Calculated properties

- InAl2GaAs3Sb (P1), P1 order with 54% unlike pairs: hybrid DFT (HSE06) (remark: doubtful: it includes the strain energy of another functional's geometry) relative energy vs. the Cm ordering with 54% heteroatomic pairs -4.526 meV per atom